InGaZnO4 in P2/m, Sn on In's site next to W on In's site, with its cations ordered, on the In site with 6 O neighbours at a mean 2.19 Å and the In site with 6 O neighbours at a mean 2.19 Å, net spin 1 μB at charge +3 and 2 μB at charge +2, in a metastable form at charge +2 by HSE06 (remark: the pair isn't bound at some charges; such values missed their lab check) => Franck–Condon relaxation energy in charge state +3 after a vertical transition from charge state +2 1.03 eV, Huang–Rhys factor in charge state +3, starting from the geometry of charge state +2 22, effective phonon energy ħΩ in charge state +3, along the +3/+2 configuration coordinate 42 meV, effective phonon energy ħΩ in charge state +2, along the +3/+2 configuration coordinate 40 meV, FWHM at 0 K of the luminescence from hole capture by a centre of charge +2 0.51 eV